Calculated properties

Crystal  Space group  Functional  Remark  Enthalpy of mixing ΔH_mix from the Fm3̄m end members InSe and InS [meV/atom]
ordered InSe₀.₇₅S₀.₂₅  Pm3̄m  LDA  doubtful: it includes the strain energy of another functional's geometry  7.248
ordered InSe₀.₅S₀.₅  P4/mmm  LDA  doubtful: it includes the strain energy of another functional's geometry  10.13